At the OFR2 level, the manganese germanide MnGe4 (Im-3m) shows a magnetic moment of 0.59 Bohr magnetons per atom.